Calculated properties

optB88-vdW gives CsCl-type RuV a heat of formation of -0.23 eV per atom.